Nb2Hf4C3N3 in Pm, point defect V_N[0] (site 1 of 3), relative to the pure elements, supercell of 24 atoms / PBEsol / defect formation energy: 2.84 eV
Bi2O2S in I4/mmm, point defect V_S[0], relative to the pure elements, supercell of 25 atoms / r2SCAN (remark: doubtful: it includes the strain energy of another functional's geometry) / defect formation energy: 3.11 eV
Zr2CN in P4/mmm, point defect N_i[0], relative to the pure elements, supercell of 32 atoms / PET-OMAD-S (machine-learned potential) / defect formation energy: 2.71 eV
Pb2ZrTiO6 in Pm, neutral Ti interstitial, 30-atom cell, from the pure elements / AM05 (remark: doubtful: it includes the strain energy of another functional's geometry) / defect formation energy: 1.30 eV
Rh2O3 in R-3c, neutral Rh vacancy, 40-atom cell, Rh-rich / SevenNet-0 (machine-learned potential) / defect formation energy: 0.86 eV
ZnGeN2 in R3m, neutral Zn vacancy, under -0.8% of biaxial strain in the (0001) plane (on the ordered crystal's own axes), 28-atom cell, from the pure elements / MACE-MPA-0+D3(BJ) (machine-learned potential) / defect formation energy: 3.89 eV
zincblende Si0.5Sn0.5, point defect V_Si[0], 32-atom supercell, Si-rich conditions / PW91 (remark: doubtful: it includes the strain energy of another functional's geometry) / defect formation energy: 1.43 eV
Ti2ZrHfS8 in P3m1, point defect H_i[0], relative to the pure elements, supercell of 36 atoms / LDA (remark: doubtful: it includes the strain energy of another functional's geometry) / defect formation energy: -0.25 eV